Computed values

## Au₄AlP₁₀ (R3m, #160), neutral aluminum on the gold site (4-fold site), pure-element reservoirs, 30-atom supercell
PET-OMAD-S (machine-learned potential) results
formation energy: 0.42 eV

## YTe2 (P4/nmm), neutral N interstitial, 24-atom cell, Y-rich
r²SCAN+rVV10 results
remark: doubtful
formation energy: 3.79 eV

## La₃YGa₄ (P4/mmm, #123), neutral lanthanum vacancy (14-fold site), pure-element reservoirs, 32-atom supercell
hybrid DFT (HSE06) results
remark: doubtful: it includes the strain energy of another functional's geometry
formation energy: 2.63 eV

## Ca₂CoCuN₂ (Pmmm, #47), neutral nitrogen vacancy (next to 2 Co), pure-element reservoirs, 24-atom supercell
hybrid DFT (HSE06) results
remark: doubtful: it includes the strain energy of another functional's geometry
formation energy: 4.14 eV

## HfSn₃S₃Se₅ (P3m1, #156), neutral selenium on the tin site (site 3 of 3), pure-element reservoirs, 36-atom supercell
rVV10 results
formation energy: 1.63 eV

## Zr2NbCN2 (I4/mmm), neutral Nb vacancy, 30-atom cell, from the pure elements
r²SCAN-L results
remark: doubtful: it includes the strain energy of another functional's geometry
formation energy: 2.83 eV

## Pb₂HfTiO₆ (Cm, #8), neutral lead vacancy (site 2 of 2), pure-element reservoirs, 30-atom supercell
hybrid DFT (HSE06) results
remark: doubtful: it includes the strain energy of another functional's geometry
formation energy: 5.53 eV

## Cr₆AlP (Pm-3, #200), neutral chromium on the aluminum site, pure-element reservoirs, 32-atom supercell
hybrid DFT (HSE06) results
remark: doubtful: it includes the strain energy of another functional's geometry
formation energy: 2.48 eV

## SnGe₂C (P-6m2, #187), neutral germanium on the tin site, pure-element reservoirs, 32-atom supercell
r²SCAN+D3(BJ) results
remark: doubtful: it includes the strain energy of another functional's geometry
formation energy: 0.57 eV

## Zr₃Pt₂AuAl₃ (P31m, #157), neutral gold on the aluminum site, pure-element reservoirs, 54-atom supercell
DFT (r2SCAN) results
formation energy: 0.49 eV

## Mg₈Rh₂Au (P-1, #2), neutral nitrogen interstitial, pure-element reservoirs, 33-atom supercell
hybrid DFT (HSE06) results
remark: doubtful: it includes the strain energy of another functional's geometry
formation energy: -0.05 eV

## Ge₂Bi₂STe₄ (R3m, #160), neutral bismuth on the germanium site (next to 3 S), pure-element reservoirs, 36-atom supercell
optB88-vdW results
remark: doubtful: it includes the strain energy of another functional's geometry
formation energy: 0.18 eV